Task: estimate the r2SCAN result for TiSi2 (Strukturbericht C54), (113) twin boundary, Cl on Si site (substituting for Si 1.8 Å from the boundary plane, one solute atom per 0.72 nm², with a the shortest axis and c the longest) (remark: not checked against measurements).
Answer: segregation energy from a substitutional site in bulk TiSi2 (negative if bound) -0.37 eV